With DFT (r2SCAN), we obtain for Pd at the Σ9 (114)[1-10] symmetric tilt grain boundary in fcc Cu (substituting for Cu 1.0 Å from the boundary plane, one solute atom per 1.08 nm²) (remark: this method missed its lab check) a segregation energy from a substitutional site in bulk Cu (negative if bound) of -0.02 eV.
Calculations on Al at the coincidence interface of Cu(111) with two sheets of 2H-MoS2 (solute replacing the most open Cu atom, one per 1.04 nm², 19:12 surface-cell coincidence, 6.6° rotation, strain on MoS2 -0.2% and -0.2%) with r²SCAN+rVV10 (remark: not checked against measurements; an idealized interface, with no sites tried inside the MoS2) yield a segregation energy from a substitutional site in bulk Cu (negative if bound) of 0.45 eV.